Calculated properties

At the PBEsol level, an isolated sheet of gallium(II) telluride (GaTe) shows a calculated largest eigenvalue gap in the neighborhood of the Fermi level of 1.532 eV and a calculated E_gap (HOMO-LUMO) of 1.532 eV.
According to PBEsol, neutral antisite gallium on the aluminum sublattice (Ga_Al) (site 1 of 2) in Al5GaN6 [No. 157] (periodic cell with 36 atoms) has a calculated largest eigenvalue gap in the neighborhood of the Fermi level of 3.613 eV and a calculated E_gap (HOMO-LUMO) of 3.613 eV.